Calculations on the reaction Co(CO)2* + H2 → Co(CO)(H2)* + CO on TiN(111), with a full layer of O in the places of the next N, and H on one O in three, carrying the product of O-H* + CoCp(CO)2 → O-Co(CO)2* + CpH (0.93 nm² cell) with rev-vdW-DF2//r²SCAN+rVV10 (remark: not checked against measurements; the precursor's own reaction is doubtful) yield a transition-state energy relative to the separated reactants of 0.83 eV, an energy of the adsorbed products relative to the separated reactants of 0.80 eV, a ΔE, separated reactants → separated products of 1.08 eV and a reaction energy for desorption of the gaseous product of 0.28 eV.

Calculations on the reaction HfCl4 → HfCl3* + Cl* at a full inhibitor layer of 1-hexyne (bound by BuCCH + OH* → C6H9* + H2O; 5.0 per nm²), less one molecule per cell, on a-HfO2 (6.7 OH/nm²) (1.19 nm² cell) with ωB97M-V//r²SCAN+rVV10 (remark: not checked against measurements; one patch of a glass that a learned potential made; the top may be a constrained point on the way into the layer) yield a transition-state energy relative to the separated reactants of -0.33 eV and a shift of the transition-state energy by the inhibitor, inhibited less uninhibited surface, each at its best site of 2.22 eV.